{"formula": "surface reaction CHCHC(CHC)CHCH(ads) + O(ads) → CHCHC(CHC)CHC(ads) + OH(ads) on Co(0001)", "xc": "harmonic transition-state theory on RPBE//rev-vdW-DF2", "log10 of the forward rate constant in s⁻¹ (200 °C, per site at unit coverages)": 0.6, "log10 of the forward rate constant in s⁻¹ (300 °C, per site at unit coverages)": 2.9, "log10 of the forward rate constant in s⁻¹ (400 °C, per site at unit coverages)": 4.4, "log10 of the backward rate constant in s⁻¹ (300 °C, per site at unit coverages)": 5.1}
{"formula": "TiO2:Y (rutile, 2 Y_Ti + 1 V_O in 8 f.u.)", "case": "(110) film held at 0% biaxial epitaxial strain, most favorable configuration found, Imm2 (No. 44), ideal rutile coordinate system with a ≤ b", "xc": "PBEsol", "remark": "not checked against measurements; for one orientation of the dopants", "lattice constant a [Å]": 4.757, "lattice constant b [Å]": 4.757, "lattice constant c [Å]": 3.126, "volume per formula unit [Å³]": 35.16, "largest deviation of a cell angle from 90° [degrees]": 6.3}
{"formula": "w-AlN with 6.25% O on the anion sublattice and 2.08% compensating vacancies on the cation sublattice", "case": "(0001) film, ε_biaxial = -1%, Al47N45O3 per cell", "xc": "r²SCAN", "remark": "not checked against measurements", "lattice constant a [Å]": 3.077, "lattice constant c [Å]": 4.996}
{"formula": "bare α-Al2O3(0001) slab", "case": "ordered monolayer of the carboxylic acid C3H6O2 (R-COOH → RCOO* + H*, R = ethyl, H* on a surface anion), 5.11 molecules/nm², 1 per cell", "xc": "rev-vdW-DF2", "remark": "this kind of calculation missed its lab check; such changes were mostly too negative", "change in work function on coating (the step in the vacuum level, with no band bending) [eV]": -0.61}
{"formula": "polar Pca2₁ ZrO2 containing La on 12.5% of cation sites together with compensating O-site vacancies on 3.12% of O sites", "case": "at zero stress, single quasirandom Zr28La4O62 supercell without domain walls, tensor axes: 1 long axis, 3 along P (P = 0 in fluorite)", "xc": "HSE06", "remark": "not checked against measurements; the polar phase is strongly distorted; functionals disagree widely", "piezoelectric constant e33 [C/m²]": -0.51}
{"formula": "amorphous Si3N4 (4.3 NH2 and 4.3 NH per nm²) with MoO2Br2 chemisorbed at a surface N-H site as N-MoO2Br* after loss of HBr", "case": "reaction MoO2Br* + H2 → MoHO2* + HBr, 1.16 nm² of surface per supercell", "xc": "r²SCAN+rVV10", "remark": "its edge-sharing tetrahedra may be unusually reactive; one patch of a glass that a learned potential made; the precursor's own reaction is doubtful; the slab has a lower form", "length of the new Mo-H bond in the product [Å]": 1.73}
{"formula": "polar orthorhombic (Pca21) ZrO2 with Ce on 18.8% of the cation sites", "case": "stress-free, one quasi-random Zr26Ce6O64 cell, uniform polarization reversal with oxygen crossing the cation planes, through Pbcm", "xc": "PBEsol", "remark": "not checked against measurements", "switching barrier [meV per formula unit]": 126.7, "energy of the reversed state relative to the start, with the dopants left in place [meV per formula unit]": 1.1, "spontaneous polarization (half the charge switched along c) [μC/cm²]": 75.8}
{"formula": "uncovered (110) face of molybdenum", "case": "surface Mo atom (bonded to H and 10 Mo, and to 2 C and Mo of the adsorbate; 0.1 Å above the adsorbate-free surface's top heavy atom) beside reacted Mo(C6H6)2 (split into C12H11Mo (on Mo) and H (on Mo)), at a coverage of 0.89/nm²", "xc": "RPBE ΔSCF on r²SCAN+rVV10 geometries", "remark": "its lab check passed, but had no case like this; other products may be lower", "core-level Mo 3d5/2 binding energy (from the Fermi level, calibrated to one measured line) [eV]": 227.96, "core-level Mo 3d5/2 binding-energy shift (relative to the substrate's own line) [eV]": 0.06}
{"formula": "wurtzite gallium nitride", "sg": "P63mc", "case": "technetium on the gallium site, N↑ − N↓ equivalent to 2 μB at q = +2 and 1 μB at q = +1", "xc": "HISS", "remark": "such barriers missed their lab check, and real ones can be far lower", "Marcus capture barrier (electron capture at charge +2) [eV]": 1.33, "classical capture barrier from the configuration-coordinate curves (hole capture at charge +1) [eV]": 0.53, "Marcus capture barrier (hole capture at charge +1) [eV]": 0.49}
{"formula": "gas-phase protolysis MnCp2 + N2H4 → Mn(NH2NH)Cp + CpH", "xc": "PBE0-D3(BJ)//ωB97X-D3(BJ)", "remark": "the same calculation in ωB97M-V missed its lab check on activation energies; the saddle lies below the separated products; a ground state's spin is unsure", "activation enthalpy at 298 K (from separated reactants, sextet path) [kJ/mol]": 57.0}
{"formula": "diamond cubic Si", "sg": "Fd-3m", "case": "N on Si's site next to Zn on Si's site, charge 0, spin 1/2, about Cs symmetry, nucleus: Si with 4 Si at 2.36 to 2.38 Å, 2.36 Å from the atom with the most spin, mean of 2 alike", "xc": "HSE06", "remark": "the isotropic part lacks core polarization", "principal ²⁹Si hyperfine value (smallest in size) [MHz]": -6.25, "principal ²⁹Si hyperfine value (middle in size) [MHz]": -7.42, "principal ²⁹Si hyperfine value (largest in size) [MHz]": -25.2}
{"formula": "gas-phase EI fragmentation pathway RuOI + e⁻ → RuI + O⁺ + 2e⁻", "xc": "PBE0-D3(BJ)//ωB97X-D3(BJ)", "remark": "not checked against measurements; a ground state's spin is unsure", "thermochemical threshold energy at 0 K [eV]": 18.47}